Computed values

Bi3 Cu1 Sm5 (Pnma); PBEsol; Hubbard-I f-to-conduction-band excitation energy: 5.6 eV